Calculated properties

ReMoS<sub>2</sub>Se<sub>2</sub> in Cm, monoclinic | rev-vdW-DF2 | calculated band gap 0.0 eV
theta-aluminium oxide in C2/m, monoclinic | WC | calculated band gap 4.5 eV [measured: band gap 7.4 eV (θ)]
Zr<sub>3</sub>AuCu<sub>2</sub>Cs<sub>3</sub>N<sub>6</sub> in C222, orthorhombic | SCAN | calculated band gap 0.4 eV
LiC in Immm, orthorhombic, (100) surface plane, 7.3 Å film | optB88-vdW | calculated band gap 3.5 eV
AlSc<sub>3</sub>Y<sub>2</sub>N<sub>6</sub> in Cm, monoclinic | PBEsol | calculated band gap 0.2 eV
SnGe<sub>2</sub>SeTe<sub>2</sub> in P3m1, trigonal, (11-20) surface plane, 6.3 Å film | PBEsol | calculated band gap 0.3 eV
B11 CuTi, (001) surface plane, 11.7 Å film | r²SCAN | calculated band gap 0.0 eV
SnPtMgLi in F-43m, cubic, (110) surface plane, 4.5 Å film | PBEsol | calculated band gap 0.0 eV
PdNiGeSi, (010) film, about 12 Å thick (on the ordered crystal's own axes), with Sn for the outermost Ge | PBE | calculated band gap 0.0 eV
Ge<sub>2</sub>HfSiN<sub>4</sub>O<sub>2</sub> in P1, triclinic | HSEsol | calculated band gap 4.2 eV
Sn<sub>2</sub>Si<sub>3</sub>CGe<sub>4</sub> in Cm, monoclinic, (010) surface plane, 3.9 Å film | HSEsol | calculated band gap 1.0 eV
Ga<sub>2</sub>SeS, isolated sheet | HSE06 | calculated band gap 3.2 eV